Simulation summary

r²SCAN run on Gd2RuPd [Fm-3m, no. 225] finished: density = 10.39 g/cm³, energy above competing phases = 48 meV/atom, cohesive energy = 5.15 eV/atom, states at Fermi level = 0.48 per eV per atom
r²SCAN run on phenakite-type lithium orthomolybdate finished: density = 3.07 g/cm³, energy above competing phases = -61 meV/atom, cohesive energy = 5.20 eV/atom; vs observed: density 3.03 g/cm³ (single crystal)
r²SCAN run on Y5Ni2Sn [I4/mcm, no. 140] finished: density = 5.73 g/cm³, energy above competing phases = 34 meV/atom, cohesive energy = 4.60 eV/atom, states at Fermi level = 0.97 per eV per atom
PBE run on BaTh2Ir3 [Cmcm, no. 63] finished: density = 12.82 g/cm³, energy above competing phases = 53 meV/atom, cohesive energy = 6.76 eV/atom, states at Fermi level = 0.49 per eV per atom
r²SCAN run on AuTh2N2 [I4/mmm] finished: density = 10.97 g/cm³, cohesive energy = 6.57 eV/atom, states at Fermi level = 0.308 per eV per atom
r²SCAN run on ZrAlSb [P4/nmm, no. 129] finished: density = 6.01 g/cm³, energy above competing phases = 176 meV/atom, cohesive energy = 4.39 eV/atom, states at Fermi level = 0.59 per eV per atom
PBE run on antiperovskite Ba3SnO [Pm-3m, no. 221] finished: density = 5.49 g/cm³, energy above competing phases = -46 meV/atom, cohesive energy = 3.82 eV/atom, states at Fermi level = 0.04 per eV per atom
r²SCAN run on K2Cu9S6 [Amm2] finished: density = 4.71 g/cm³, energy above competing phases = 48 meV/atom, cohesive energy = 3.66 eV/atom, states at Fermi level = 0.24 per eV per atom
r²SCAN run on SrSm2S2F4 [P4/nmm, no. 129] finished: density = 5.50 g/cm³
r²SCAN+rVV10 run on ThHCl [R-3m, no. 166] finished: density = 7.54 g/cm³, cohesive energy = 4.69 eV/atom, states at Fermi level = 0.34 per eV per atom
r²SCAN run on BiRhTe [P2_13, no. 198] finished: density = 10.31 g/cm³, energy above competing phases = -73 meV/atom, cohesive energy = 3.75 eV/atom; vs observed: BiRhTe (pyrite type): density 10.61 g/cm³ (298 K, X-ray density)
r²SCAN+rVV10 run on ZrSnS3 [Pnma, no. 62] finished: density = 4.24 g/cm³, energy above competing phases = -15 meV/atom, cohesive energy = 5.04 eV/atom; vs observed: density 4.302 g/cm³ (orthorhombic, calculated from X-ray cell)
r²SCAN run on Zr5Ir3B [P6_3/mcm, no. 193], no spin finished: density = 10.87 g/cm³, cohesive energy = 6.97 eV/atom, states at Fermi level = 1.007 per eV per atom
r²SCAN+rVV10 run on TlPb2Cl4F3 [C2/m, no. 12] finished: density = 5.48 g/cm³, energy above competing phases = 101 meV/atom, cohesive energy = 3.33 eV/atom
PBE run on SrCo2Ge2 [I4/mmm, no. 139] finished: density = 6.56 g/cm³, energy above competing phases = -85 meV/atom, cohesive energy = 4.24 eV/atom, states at Fermi level = 0.41 per eV per atom
r²SCAN run on Li3SiBO5 [Pna2_1, no. 33] finished: density = 2.72 g/cm³, cohesive energy = 5.61 eV/atom
r²SCAN run on Sm6PdCd2 [P-62m, no. 189] finished: density = 7.83 g/cm³, states at Fermi level = 0.809 per eV per atom
r²SCAN+rVV10 run on K2Li6Pd [R-3m] finished: density = 1.44 g/cm³, cohesive energy = 1.82 eV/atom, states at Fermi level = 0.37 per eV per atom
r²SCAN run on hexagonal yttrium monoaluminate [P6_3/mmc, no. 194] finished: density = 4.63 g/cm³, energy above competing phases = 113 meV/atom, cohesive energy = 6.77 eV/atom; vs observed: YAlO3 (orthorhombic perovskite, Pnma): density 5.35 g/cm³
r²SCAN run on KLiBeS2 [I-4m2, no. 119] finished: density = 2.17 g/cm³, energy above competing phases = 45 meV/atom, cohesive energy = 3.76 eV/atom
r²SCAN run on Sc2Pt [P-62m, no. 189] finished: density = 7.73 g/cm³, energy above competing phases = 54 meV/atom, cohesive energy = 5.56 eV/atom, states at Fermi level = 1.06 per eV per atom
r²SCAN run on NiAl3 [Pnma] finished: density = 4.07 g/cm³, energy above competing phases = -11 meV/atom, cohesive energy = 4.27 eV/atom, states at Fermi level = 0.28 per eV per atom; vs observed: density 3.957 g/cm³ (X-ray)
r²SCAN+rVV10 run on LaPtH [P-6m2, no. 187] finished: density = 9.88 g/cm³, cohesive energy = 4.95 eV/atom
r²SCAN run on Tb2ThNi2 [C2/m] finished: density = 9.74 g/cm³, energy above competing phases = -4 meV/atom, states at Fermi level = 0.77 per eV per atom
PBE run on CsLa2Pa2As5 [R-3m, no. 166] finished: density = 6.91 g/cm³, energy above competing phases = 10 meV/atom, cohesive energy = 4.93 eV/atom, states at Fermi level = 0.96 per eV per atom
r²SCAN+rVV10 run on cadmium tellurate [P2/c, no. 13] finished: density = 6.67 g/cm³, energy above competing phases = -30 meV/atom, cohesive energy = 3.78 eV/atom
r²SCAN run on Cu2PS3 [C2/m, no. 12] finished: density = 3.85 g/cm³, cohesive energy = 3.62 eV/atom
PBEsol run on Ag2MgBr4 [Fd-3m, no. 227] finished: density = 4.99 g/cm³
PBE run on Ta3Nb2Sn2Te2 [Cm, no. 8] finished: density = 10.50 g/cm³, energy above competing phases = 70 meV/atom, cohesive energy = 5.66 eV/atom, states at Fermi level = 0.52 per eV per atom
r²SCAN run on Mg2HfB4 [R-3m] finished: density = 5.56 g/cm³, cohesive energy = 5.44 eV/atom, states at Fermi level = 0.137 per eV per atom
PBE run on Hg5In2Te8 [I-4m2, no. 119] finished: density = 6.76 g/cm³, energy above competing phases = -1 meV/atom, cohesive energy = 1.89 eV/atom, states at Fermi level = 0.00 per eV per atom; vs observed: Hg5In2Te8 (cubic, sphalerite type, F-43m): density 7.4069 g/cm³ (calculated from lattice parameter)
r²SCAN run on strontium metasilicate [Pm-3m, no. 221] finished: density = 5.55 g/cm³, energy above competing phases = 278 meV/atom, cohesive energy = 5.99 eV/atom; vs observed: SrSiO3 (monoclinic, C2/c): density 3.65 g/cm³